Simulation summary

Compound & Case & Theory & Remark & Energy of the transition state relative to the gas-phase reactant [eV] \\
\hline
the reaction MoO2Br2* → MoO2Br* + Br* on Mo(321) precovered with 5.4 Al per nm² & 1.11 nm² cell & rev-vdW-DF2 & this method missed its lab check on clean surfaces' barriers & -5.03 \\